DFT (r2SCAN) predicts that CuTh2(PO4)3 (C2/c) has a V_zz at the Cu nucleus of -9.09 ×10²¹ V/m², an EFG asymmetry parameter η at the Cu site of 0.34, a size of the Cu NMR quadrupolar coupling C_Q of 48.4 MHz, a maximum copper nuclear quadrupole resonance (NQR) frequency of 24.6 MHz, a V_zz at the Th nucleus of -30.3 ×10²¹ V/m² and an EFG asymmetry parameter η at the Th site of 0.27.